Sn3Ge3S3Te2Se (space group Cm) by hybrid DFT (HSE06) (remark: doubtful: it includes the strain energy of another functional's geometry) -> energy of mixing from SnGeSTe and SnGeSSe in the R3m structure 0.163 meV/atom